{"formula": "threefold-coordinated C atom with one dangling bond and three Si neighbours, near the interface between SiO2 and 4H-SiC(1-100)", "case": "depth 1.4 Å in 4H-SiC, interface 2", "xc": "HSE06 hybrid DFT", "remark": "one site in one model; one charge is only metastable; this method failed its lab check", "vertical transition level for charge +1 to 0 above the VBM of 4H-SiC [eV]": 0.23, "E(q = 0, geometry of q = +1) − E(q = 0, relaxed geometry) [eV]": 0.42, "mass-weighted structural difference between the equilibrium geometries in charge states +1 and 0 [amu^½ Å]": 1.0}